Computed values

crystal; case; theory; remark; formation energy at the most stable site in charge state 0 [eV]
an O vacancy in amorphous InGaZnO4 of low density (5.24 g/cm³); 168-atom sample no. 5, Fermi level at the conduction band minimum, against ½O2; DFT-HSE06; "a learned potential made the glass; not checked against measurements"; 2.49
an O vacancy in amorphous In2O3; 180-atom sample no. 4, Fermi level at the conduction band minimum, against ½O2; DFT-r2SCAN; "a learned potential made the glass; not checked against measurements; corrected for the glass's own relaxation; the neutral vacancy may ionise in a larger cell"; 2.51